1. Ca2Pd4Ge3Si in C222, No. 21, Zr at the Ca position, 1 of 6 replaced: hybrid DFT (HSE06) density of states within about 0.4 eV of the Fermi level 0.354 states/eV per atom
2. AuAg4Zn4 in I4/mmm, (110) surface, 12.4 Å film: DFT-PBEsol density of states within about 0.2 eV of the Fermi level 0.266 states/eV per atom
3. Hf4Cu4Sn2Si2As3P in Fmm2: SevenNet-0 (machine-learned potential) bulk modulus 130 GPa
4. TlZnCl3 in C2/m, (001) surface, 9.7 Å film: DFT (r2SCAN) electron affinity 2.76 eV